Q: What does HSE06 give for As on N's site in β-Si3N4 (P63/m) (charge +1, spin 1/2, on the N site with 3 Si at a mean 1.73 Å, about C3h symmetry, nucleus: Si with 4 N at 1.72 to 1.74 Å, 3.98 Å from the atom with the most spin, mean of 6 alike) (remark: this charge is never the stable one; the isotropic part lacks core polarization)?
A: The isotropic part of the ²⁹Si hyperfine tensor is -0.74 MHz and the ²⁹Si anisotropic hyperfine parameter b (with A∥ = a + 2b) is -0.20 MHz.

Q: What does DD-PBE0 on HSE06 geometries give for substitutional Zn in Si (silicon) (charge 0, spin 1, about C3v symmetry, nucleus: Si with 4 Si at 2.33 to 2.36 Å, 3.95 Å from the atom with the most spin, mean of 3 alike) (remark: the ground state is unsure; sensitive to the k-mesh; the isotropic part lacks core polarization)?
A: The isotropic part of the ²⁹Si hyperfine tensor is 2.47 MHz and the ²⁹Si anisotropic hyperfine parameter b (with A∥ = a + 2b) is -0.73 MHz.

Q: What does DD-PBE0 on HSE06 geometries give for Be on Si's site in α-quartz SiO2 (P3221) (charge -1, spin 1/2, about C1 symmetry, nucleus: Si with 4 O at 1.61 to 1.63 Å, 3.51 Å from the atom with the most spin) (remark: the isotropic part lacks core polarization)?
A: The isotropic part of the ²⁹Si hyperfine tensor is 17.1 MHz and the ²⁹Si anisotropic hyperfine parameter b (with A∥ = a + 2b) is -1.84 MHz.

Task: estimate the HSE06 result for Ti on Si's site next to a vacancy of C in 4H-SiC (P63mc) (4H polytype, charge +1, spin 1/2, on the hexagonal site of C and the quasi-cubic site of Si, about Cs symmetry, nucleus: Si with 3 C at 1.86 to 1.87 Å, 2.82 Å from the atom with the most spin) (remark: the isotropic part lacks core polarization).
Answer: isotropic part of the ²⁹Si hyperfine tensor -74.9 MHz and ²⁹Si anisotropic hyperfine parameter b (with A∥ = a + 2b) -21.4 MHz

Q: What does DD-PBE0 on HSE06 geometries give for an oxygen divacancy in hafnon (hafnium silicate) (charge -3, spin 1/2, about C1 symmetry, nucleus: Si with 4 O at 1.59 to 1.64 Å, 3.21 Å from the atom with the most spin) (remark: the isotropic part lacks core polarization)?
A: The isotropic part of the ²⁹Si hyperfine tensor is -21.0 MHz and the ²⁹Si anisotropic hyperfine parameter b (with A∥ = a + 2b) is -1.29 MHz.

Task: estimate the r2SCAN on HSE06 geometries result for an O vacancy in orthorhombic Si2N2O (disilicon dinitride oxide) (Cmc21, no. 36) (charge -1, spin 1/2, about C1 symmetry, nucleus: Si with 3 N at 1.79 to 1.84 Å and 1 Si at 2.38 Å, with the most spin) (remark: the isotropic part lacks core polarization).
Answer: isotropic part of the ²⁹Si hyperfine tensor 5.55 MHz and ²⁹Si anisotropic hyperfine parameter b (with A∥ = a + 2b) -20.3 MHz